DFT results

formula, system, theory, remark, ionization energy [eV]
Ga2TeSe, sheet, HSE, doubtful, 5.66
Sb2SeTe2, "2D form, +1.5% equibiaxial in-plane strain", LDA, doubtful, 5.67
Bi3SbS6, sheet, GGA-PBE, doubtful, 6.23
ZnGeSe2, 2D form, GGA-PBEsol, doubtful, 5.99